Calculations on phosphorus incorporated on the silicon sublattice next to aluminum incorporated on the silicon sublattice in zircon-type hafnium silicate (charge-state-specific ground-state geometry) with HSEsol (remark: not checked against measurements) yield a charge-state transition level (+1/0) referenced to the VBM of 0.36 eV, a rate of change with pressure of ET − EV for the (+1/0) level of -4 meV/GPa and a pressure coefficient of the energy separation from the (+1/0) level up to the CBM of 26 meV/GPa.
With r2SCAN+rVV10, we obtain for the etch step (*O)3SiF + H2O(g) → (*O)2SiF(OH) + *OH (H2O breaking the Si-O back bond; biaxially strained by -4%) on α-cristobalite SiO2(101) with 4.9 single silanols per nm² (1.50 nm² cell) a ZPE correction to Ea (adsorbed state → TS) of -0.09 eV, a zero-point vibrational energy (ZPVE) contribution to the transition state energy relative to isolated reactants of 0.00 eV, a zero-point energy correction to the adsorption energy prior to reaction of 0.1 eV and a ZPE correction to ΔE_rxn (product relative to separated reactants) of 0.08 eV.
Calculations on an O atom (bonded to 2 Si of the surface) of reacted MoOCl4 (split into Cl4Mo (on H) and O (on Si)) on H/Si(100)-(2×1) (1 ML, one H per dimer atom) (adsorption density 0.85 nm⁻²) with HSE06 ΔSCF on r2SCAN+rVV10 geometries (remark: not checked against measurements; other products may be lower) yield a chemical shift ΔEb of the oxygen 1s binding energy relative to oxygen bonded to molybdenum in MoOCl4 vapour of -3.25 eV.
Calculations on the iridium interstitial in 4H-silicon carbide (4H polytype, charge +1, atom: C with 2 Si at 1.77 to 1.85 Å and 1 Ir at 1.83 Å, 1.8 Å from the defect) with r2SCAN ΔSCF (remark: such values missed their lab check) yield a C 1s BE shift referenced to the same crystallographic site in the pristine host of 0.62 eV, a C 1s core-level shift with respect to the site-averaged pristine bulk value of 0.60 eV, an initial-state C 1s binding-energy shift with respect to the corresponding site in the pristine crystal of 1.32 eV and a core-hole screening component of the carbon 1s XPS chemical shift vs. the same crystallographic site in the defect-free crystal of -0.70 eV.